First-principles data

## Li$_2$GeO$_3$ [Cmc2$_1$], (1 0 0) facet
DD-RSH-CAM, as a correction to r²SCAN+rVV10 results
ionization energy (IE) calculated with the DD-RSH-CAM hybrid functional: 8.93 eV
electron affinity χ calculated with DD-RSH-CAM: 0.70 eV

## AgGaTe2 [I-42d], (110) surface
DD-RSH-CAM, as a correction to r²SCAN+rVV10 results
ionization energy (IE) calculated with the DD-RSH-CAM hybrid functional: 5.51 eV
electron affinity χ calculated with DD-RSH-CAM: 3.99 eV

## beta-LiGaO$_2$, (0 1 0) facet
DD-RSH-CAM, as a correction to r²SCAN+rVV10 results
ionization energy (IE) calculated with the DD-RSH-CAM hybrid functional: 9.31 eV
electron affinity χ calculated with DD-RSH-CAM: 2.13 eV

## Ca$_3$Ga$_2$O$_6$ [I4/mmm], (0 0 1) facet
DD-RSH-CAM, as a correction to r²SCAN results
ionization energy (IE) calculated with the DD-RSH-CAM hybrid functional: 6.52 eV
electron affinity χ calculated with DD-RSH-CAM: 1.74 eV

## BaLu2O4 [Pnma], (001) surface
DD-RSH-CAM, as a correction to r²SCAN+rVV10 results
remark: about 1.8 eV less on a face of like energy
ionization energy (IE) calculated with the DD-RSH-CAM hybrid functional: 6.47 eV
electron affinity χ calculated with DD-RSH-CAM: 0.44 eV

## KInTe$_2$ [I4/mcm], (1 0 0) facet
DD-RSH-CAM, as a correction to r²SCAN+rVV10 results
remark: about 2.2 eV less on a face of like energy
ionization energy (IE) calculated with the DD-RSH-CAM hybrid functional: 5.87 eV
electron affinity χ calculated with DD-RSH-CAM: 3.85 eV

## DyAsTe [Pnma], (1 0 1) facet
DD-RSH-CAM, as a correction to r²SCAN+rVV10 results
remark: 4f levels left out
ionization energy (IE) calculated with the DD-RSH-CAM hybrid functional: 4.21 eV
electron affinity χ calculated with DD-RSH-CAM: 3.74 eV

## CdCN2 [R-3m], (01-12) surface
DD-RSH-CAM, as a correction to r²SCAN+rVV10 results
ionization energy (IE) calculated with the DD-RSH-CAM hybrid functional: 6.27 eV
electron affinity χ calculated with DD-RSH-CAM: 1.64 eV

## LaP$_3$O$_9$ [C222$_1$], (1 1 0) facet
DD-RSH-CAM, as a correction to r²SCAN+rVV10 results
ionization energy (IE) calculated with the DD-RSH-CAM hybrid functional: 9.46 eV
electron affinity χ calculated with DD-RSH-CAM: -0.72 eV